Calculated properties

1. Mn2NbHf (P4/mmm): PET-OMat-S (machine-learned potential) volume 15.1 Å^3/atom
2. Al3BN4 (P-43m): PET-OMat-S (machine-learned potential) volume 9.4 Å^3/atom